When Hg2Pb2S3Te in R3m, No. 160 is calculated with r2SCAN, the electron band mass is 0.14 m0.